Computed values

Task: estimate the MS2 result for Al3Ga2P4Sb in Cm, no. 8 (remark: doubtful: it includes the strain energy of another functional's geometry).
Answer: ΔH_mix relative to Ga5P4Sb (Imm2) and Al5P4Sb (Imm2) 9.432 meV/atom